Simulation summary

compound	case	functional	remark	result
silicon vacancy near the interface between SiO2 and Si0.75Ge0.25(001) strained to the Si lattice	3.5 Å into Si0.75Ge0.25 from interface 1, site bonded to 1 Ge + 3 Si, E_F at the Si0.75Ge0.25 VBM, against Si	hybrid DFT (HSE06)	one site in one model; the defect moves or rebonds away from this site; not checked against measurements	E_form(q = +2) 4.32 eV
MeCp adsorbed on Al-terminated D023-ZrAl3(110)	-	r2SCAN+rVV10//rev-vdW-DF2	the same calculation in rev-vdW-DF2 missed its lab check	formation energy with CH4(g) and H2(g) as reference states 6.08 eV
adsorbed C atom on CO-precovered Ir(111), CO precoverage 7.8 × 10¹⁴ cm⁻²	slab cell with a surface area of 1.03 nm²	RPBE//rev-vdW-DF2	the same calculation in rev-vdW-DF2 missed its lab check on clean surfaces	formation energy with CH4(g) and H2(g) as reference states 2.32 eV; E_ads − E_ads(clean surface), positive if weaker 0.58 eV
near-interface N vacancy in Si3N4/GaN(1-100)	1.6 Å into the GaN from interface 2, at a site bonded to 4 Ga, Fermi level at the VBM of GaN, against N2 molecules	DFT (r2SCAN)	one site in one model; a charge may be bound only by the small cell; not checked against measurements	E_form(q = -3) 13.12 eV
SiH2I adsorbed on Si-terminated NiSi2(111) precovered with 1.7 PF3 per nm²	1.15 nm² cell	r2SCAN+rVV10//rev-vdW-DF2	the same calculation in rev-vdW-DF2 missed its lab check on clean surfaces; an adsorbed state may be short-lived	E_form (ref. SiH4(g), HI(g), H2(g)) -1.79 eV; E_ads − E_ads(clean surface), positive if weaker -0.10 eV
SiH3 adsorbed on Si-terminated IrSi(011) (axes b < a < c) precovered with 2.5 CH2CHCH2 per nm²	1.57 nm² cell	r2SCAN+rVV10//rev-vdW-DF2	the same calculation in rev-vdW-DF2 missed its lab check on clean surfaces	formation energy with SiH4(g) and H2(g) as reference states -1.82 eV
V_Si near the polar-face nitrided SiO2–4H-SiC interface	5.8 Å into the 4H-SiC from interface 1, the Si face, (0001), of 4H-SiC against nitrided SiO2, at a site bonded to 4 C, Fermi level at the VBM of 4H-SiC, against Si	hybrid DFT (HSE06)	one site in one model; the defect moves or rebonds away from this site; not checked against measurements	E_form(q = +2) 3.39 eV; E_form(q = 0) 6.70 eV
AlH(CH3) adsorbed on Al-terminated θ-CuAl2(001) precovered with 1.1 iPr-amd per nm²	1.83 nm² cell, iPr-amd: N,N'-diisopropylacetamidinate	RPBE//rev-vdW-DF2	the same calculation in rev-vdW-DF2 missed its lab check on clean surfaces	formation energy relative to Al(s) and CH4(g) 0.52 eV
V_Ga near the interface of Al2O3 on Ga-terminated GaAs(001)	6.1 Å into the GaAs from interface 1, the upper cation-terminated (001) face of GaAs against Al2O3, at a site bonded to 4 As, Fermi level at the VBM of GaAs, against α-Ga	HISS	one site in one model; the defect moves or rebonds away from this site; a hybrid's energy for a metal is a doubtful reference; not checked against measurements	E_form(q = 0) 4.65 eV
SiH3SiH2 adsorbed on Rh(111) precovered with 9.9 F per nm²	1.01 nm² cell	RPBE//rev-vdW-DF2	the same calculation in rev-vdW-DF2 missed its lab check on clean surfaces	formation energy with SiH4(g) and H2(g) as reference states -1.14 eV
AlH3Cl on the Al-terminated (100) surface of NiAl	-	rev-vdW-DF2	this method missed its lab check	ΔE_f (vs. Al(s), HCl(g), H2(g)) -3.37 eV
CCHCHC/Pt(111) adsorption system	-	RPBE//rev-vdW-DF2	the same calculation in rev-vdW-DF2 missed its lab check	formation energy with CH4(g) and H2(g) as reference states 5.93 eV
N(CH3)2 on Al3Ta(110) with Al termination and an O precoverage of 8.6 per nm²	slab cell with a surface area of 1.4 nm²	rev-vdW-DF2	this method missed its lab check on clean surfaces; the surface itself rearranges; the layer rearranges into a lower form than its reference; the search may have missed a lower arrangement of the layer	E_form (ref. CH4(g), NH3(g), H2(g)) -0.02 eV; E_ads − E_ads(clean surface), positive if weaker -0.63 eV
atomic Si adsorbed on Ni/Si-terminated NiSi(111) precovered with 2.6 Si per nm²	slab cell with a surface area of 1.16 nm²	rev-vdW-DF2	this method missed its lab check on clean surfaces	formation energy with SiH4(g) and H2(g) as reference states 0.12 eV; E_ads − E_ads(clean surface), positive if weaker 0.81 eV
SiBr surface species on ScSi(010) with Sc and Si in the topmost layer (axis lengths c < a < b)	-	rev-vdW-DF2	this method missed its lab check; an adsorbate has partly split; some starts fell apart, so it may be short-lived	E_form (ref. SiH4(g), HBr(g), H2(g)) -2.24 eV
Al(N(CH3)2)3F/RuAl(110) (Al/Ru termination)	-	RPBE//rev-vdW-DF2	the same calculation in rev-vdW-DF2 missed its lab check	formation energy referenced to solid Al and gas-phase CH4, NH3, HF and H2 5.06 eV
interstitial Ga near the interface in model 2 of a-SiO2 on a-InGaZnO4	0.5 Å into the amorphous InGaZnO4 from interface 2, bonded to 5 O at charge +3, bonded to 1 In + 3 O at charge +1, Fermi level at the VBM of amorphous InGaZnO4, against α-Ga	hybrid DFT (HSE06)	one site in one model; includes a wider rearrangement of the stack; not converged with the cell's size; a hybrid's energy for a metal is a doubtful reference; not checked against measurements	E_form(q = +1) -2.57 eV
O-site Cl dopant in amorphous InGaZnO (In/Ga/Zn = 3/1/1)	O site with O–In bonds of 2.06, 2.06 and 2.17 Å before defect formation, ε_F at the CBM, μ = ½E(Cl2) and ½E(O2)	hybrid DFT (HSE06)	a learned potential made the glass; not checked against measurements; one site in one model	E_form, charge state +1 0.78 eV
silicon vacancy near the interface between SiO2 and Si0.5Ge0.5(001) strained to the Si lattice	4.9 Å into Si0.5Ge0.5 from interface 1, site bonded to 2 Ge + 2 Si, E_F at the Si0.5Ge0.5 VBM, against Si	HISS	one site in one model; a nearby site is lower; a lower state of another sort isn't counted; a broken-symmetry spin state; not checked against measurements	E_form(q = 0) 3.79 eV
F interstitial near the amorphous HfO2/amorphous InGaZn4O7 interface	4.6 Å into the amorphous HfO2 from interface 1, bonded to 2 Hf at charge +1, bonded to 3 Hf at charge -1, Fermi level at the VBM of amorphous InGaZn4O7, against F2 molecules	DFT (r2SCAN)	one site in one model; not checked against measurements	E_form(q = -1) -1.24 eV
an O vacancy near the interface of SiO2 on relaxed Si0.25Ge0.75(001)	0.3 Å into the amorphous SiO2 from interface 1, at a site bonded to 2 Si, Fermi level at the VBM of Si0.25Ge0.75, against O2 molecules	HISS	one site in one model; not checked against measurements	E_form(q = 0) 4.99 eV
H interstitial near the interface between HfO2 and Ga-terminated GaAs(001)	0.1 Å into the amorphous HfO2 from interface 2, the lower cation-terminated (001) face of GaAs against HfO2, bonded to 1 O at charge +1, bonded to 1 Ga + 1 Hf at charge -1, Fermi level at the VBM of GaAs, against H2 molecules	DFT (r2SCAN)	one site in one model; the H stays a proton, with its electrons on the stack's own atoms; not checked against measurements	E_form(q = 0) 1.25 eV
cyclo[CCHCHCHCH] adsorbed on an Al/Cu-terminated η2-CuAl(001) slab (axes b < c < a)	-	RPBE//rev-vdW-DF2	the same calculation in rev-vdW-DF2 missed its lab check	formation energy with CH4(g) and H2(g) as reference states 6.44 eV
O interstitial near the amorphous Al2O3/amorphous InGaZn4O7 interface	0.1 Å into a-Al2O3 from interface 1, q = +2: 2 O neighbors, q = -2: 2 Al + 3 Zn neighbors, E_F = E_VBM(a-InGaZn4O7), O2 molecule reference	hybrid DFT (HSE06)	one site in one model; not converged with the cell's size; its depth differs with its charge; not checked against measurements	E_form(q = +2) -0.86 eV
Ga vacancy near the interface of Si3N4 on polar Al0.25Ga0.75N	5.8 Å into the Al0.25Ga0.75N from interface 1, the metal face, (0001), of Al0.25Ga0.75N against Si3N4, at a site bonded to 4 N, Fermi level at the VBM of Al0.25Ga0.75N, against α-Ga	hybrid DFT (HSE06)	one site in one model; a hybrid's energy for a metal is a doubtful reference; not checked against measurements	E_form(q = 0) 7.77 eV; E_form(q = -1) 9.27 eV; E_form(q = -2) 11.31 eV; E_form(q = -3) 13.73 eV
F-doped amorphous Ga-Zn-O (one F_O, Ga:Zn = 5:1)	O site with O–Ga bonds of 1.86, 1.86 and 1.95 Å before defect formation, ε_F at the CBM, μ = ½E(F2) and ½E(O2)	DD-PBE0	a learned potential made the glass; not checked against measurements; one site in one model	E_form, charge state +1 0.64 eV; E_form, charge state -1 -0.96 eV
interstitial Si near the interface of SiO2 on Si3N4	2.4 Å into the amorphous Si3N4 from interface 1, bonded to 2 N + 1 O + 1 Si at charge +2, bonded to 2 N + 1 Si at charge -2, Fermi level at the VBM of amorphous Si3N4, against Si	HISS	one site in one model; not checked against measurements	E_form(q = +2) -1.53 eV
CHOH adsorbed on Ru(0001) with an O precoverage of 9.8 nm⁻²	slab cell with a surface area of 1.02 nm²	rev-vdW-DF2	this method missed its lab check on clean surfaces	E_form (ref. CH4(g), H2O(g), H2(g)) 1.32 eV
a Si vacancy near the interface of Hf0.5Zr0.5O2/SiO2 on Si(001)	7.2 Å into the Si from interface 1, the upper (001) face of Si against SiO2, at a site bonded to 4 Si, Fermi level at the VBM of Si, against Si	HISS	one site in one model; the defect moves or rebonds away from this site; not checked against measurements	E_form(q = -1) 5.47 eV
atomic Si adsorbed on Si-terminated Mo3Si(110) precovered with 11.8 O per nm²	slab cell with a surface area of 1.35 nm²	optB88-vdW//rev-vdW-DF2	the same calculation in rev-vdW-DF2 missed its lab check on clean surfaces; the surface itself rearranges; the layer rearranges into a higher form than its reference, and a lower one may exist; the layer has a lower arrangement that the search missed	formation energy with SiH4(g) and H2(g) as reference states 0.19 eV; E_ads − E_ads(clean surface), positive if weaker 0.58 eV
N_O defect near the interface between amorphous Al2O3 and the amorphous InGaZnO4 beneath it	5.2 Å into the amorphous Al2O3 from interface 2, at a site bonded to 3 Al, Fermi level at the VBM of amorphous InGaZnO4, against N2 molecules and O2 molecules	DFT (r2SCAN)	one site in one model; a nearby site is lower; a lower state of another sort isn't counted; includes a wider rearrangement of the stack; not converged with the cell's size; an unsure charge correction; not checked against measurements	E_form(q = +4) 0.25 eV
CH3N(CH)CHCH adsorbed on the Co/Si-terminated CoSi2(110) surface	-	optB88-vdW//rev-vdW-DF2	the same calculation in rev-vdW-DF2 missed its lab check	E_form (ref. CH4(g), NH3(g), H2(g)) 3.82 eV